Computed values

LDA run on CoRh2Se6, (100) thin film, about 9 Å thick (on the ordered crystal's own axes) finished: workfunction = 5.17 eV
HSEsol run on RuCuZn2 (space group R-3m), (11-20) surface, 13.4 Å film finished: workfunction = 4.13 eV
BEEF-vdW run on hcp elemental silver (space group P6_3/mmc), (10-11)-oriented surface, 10.9 Å film finished: workfunction = 4.47 eV [experiment: Ag (Fm-3m): work function = 4.52 eV]
PBEsol run on AgPdPtB (space group R3m), (11-20)-oriented surface, 7.7 Å film finished: workfunction = 5.00 eV
LDA run on GaZr2N (space group R3m), (11-20)-oriented surface, 8.1 Å film finished: workfunction = 3.28 eV
HSE12 run on Ga2Fe3 (space group R-3m), (11-20)-oriented surface, 8.1 Å film (remark: doubtful: the cells may be in different spin or electronic states, so their differences needn't come from the stated change) finished: workfunction = 4.53 eV
optB88-vdW run on MoWTa2C4 (space group P3m1), (11-20)-oriented surface, 5.9 Å film finished: workfunction = 4.50 eV
MVS run on Zn2Hf3 (space group P4/mmm), (110)-oriented surface, 9.1 Å film finished: workfunction = 4.35 eV
r²SCAN run on AuPd8Fe2, (001) thin film, about 12 Å thick (on the ordered crystal's own axes), with Ni for the outermost Pd finished: workfunction = 4.29 eV
r²SCAN run on MnRh2Al (space group Fm-3m), (110) surface, 4.2 Å film finished: workfunction = 4.67 eV
HSE06 run on Zn9Mg2Ca (space group C2/m), (100)-oriented surface, 4.2 Å film finished: workfunction = 3.92 eV
r2SCAN+SOC run on Ru2PtAg (space group R3m), (11-20) surface, 4.1 Å film finished: workfunction = 4.54 eV
HSE06 run on Au2PtMg3 (space group P4/mmm), (101)-oriented surface, 6.0 Å film finished: workfunction = 3.87 eV
PBEsol run on NbZr4N4 (space group I4/m), (100)-oriented surface, 14.1 Å film finished: workfunction = 2.62 eV
PBEsol run on Ga5PdPtCa (space group Imm2), (010)-oriented surface, 11.0 Å film finished: workfunction = 4.10 eV
PBEsol run on TaAs (tantalum arsenide) (space group P6_3/mmc), (10-10)-oriented surface, 14.4 Å film finished: workfunction = 4.48 eV